Simulation summary

compound & symmetry & system & functional & remark & formation energy ΔE_f with the Fermi level at the center of the bandgap [eV] \\
\hline
double perovskite Ba2YSbO6 & - & point defect Y_Sb, under the most favorable growth conditions for the defect & r²SCAN with HSE06 band edges & - & -0.53 \\
Ba3In2O6 & I4/mmm & point defect Ba_In, under the most favorable growth conditions for the defect & r²SCAN with HSE06 band edges & further charges may be stable & 1.89 \\
LuNbO4 & P2/c & point defect F_O, 4g position, fractional coordinates 0.25, 0.07, 0.59, growth environment where the defect forms most readily & r²SCAN with HSE06 band edges & further charges may be stable & -0.76 \\
Sr4As2O & I4/mmm & point defect Sr_i, under the most favorable growth conditions for the defect & r²SCAN+rVV10 with HSE06 band edges & further charges may be stable & 0.45 \\
t-ZrO2 & - & point defect Hf_Zr, under the most favorable growth conditions for the defect & r²SCAN with HSE06 band edges & further charges may be stable & 0.15 \\
α-Zn2V2O7 & C2/c & point defect Mn_Zn, under the most favorable growth conditions for the defect & r²SCAN with HSE06 band edges & - & -0.31 \\
Cd2SnSiP4 & I-4 & Mn on Sn's site, in the growth that favours it most & r²SCAN with HSE06 band edges & further charges may be stable & 1.13 \\
Hf3SiO8 & I-42m & point defect Hf_Si, under the most favorable growth conditions for the defect & r²SCAN with HSE06 band edges & further charges may be stable & 0.55 \\
Ca3Al3NbSi2O14 & P321 & Ti on Nb's site, in the growth that favours it most & r²SCAN with HSE06 band edges & further charges may be stable & 0.27 \\
Ca4TiN4 & P-1 & point defect S_N, 2i site at (0.12, 0.17, 0.57), under the growth conditions most favorable for the defect & r²SCAN with HSE06 band edges & further charges may be stable & 0.70 \\
cubic BaSnO3 & Pm-3m & Mn on Sn's site, in the growth that favours it most & r²SCAN with HSE06 band edges & further charges may be stable & 0.96 \\
sillimanite (Al2SiO5) & - & point defect Ti_Al, Wyckoff position 4c at (0.15, 0.25, 0.36), growth conditions giving the defect its lowest formation energy & r²SCAN with HSE06 band edges & - & 0.21 \\